Compound, Symmetry, System, Method, Result
In6MoO12, "R-3, no. 148", -, r2SCAN meta-GGA, electronic dielectric constant 5.19; ionic dielectric constant ε_ion 67.8; refraction index 2.28; birefringence 0.081; below-gap reflectance 0.152; αel 32.5 Å³ per formula unit
β-K2Te2, "P63/mmc, no. 194", temperature: 300 K, r2SCAN+rVV10, lattice thermal conductivity (kL) 0.57 W m⁻¹ K⁻¹; monoisotopic lattice thermal conductivity 0.57 W m⁻¹ K⁻¹; lattice thermal conductivity at a crystallite size of 100 nm 0.48 W m⁻¹ K⁻¹; thermal diffusivity α (lattice only) 0.57 mm²/s; constant-volume heat capacity 1.00 MJ/(m³ K); specific-heat-weighted anharmonic phonon linewidth in percent of frequency 7.2